Computed values

[HSE06 at r2SCAN's lattice] wurtzite GaN in P63mc, Be on Ga's site next to interstitial H, charge 0, C3v symmetry: bond length H-N (at the defect) = 1.010 Å, distance H···N (to the nearest acceptor that the defect's H faces) = 2.5 Å, mean distance from Be to 3 N neighbours (for the defect's Be) = 1.708 Å